First-principles data

| compound | space group | method | enthalpy of formation [eV per atom] |
|---|---|---|---|
| CdZnSeTe | P3m1 | MACE-MPA-0 (machine-learned potential) | -0.58 |